Simulation summary

At the HSE06 on r2SCAN geometries level, an O atom (bonded to 2 In and 2 Ga at 1.90 to 2.26 Å) in InGaZnO₄ in a low-density amorphous state at 5.53 g/cm³ (quenched structure 8, no defects) (remark: such values missed their lab check; a learned potential made the glass) shows a NQCC C_Q for ¹⁷O of 2.38 MHz.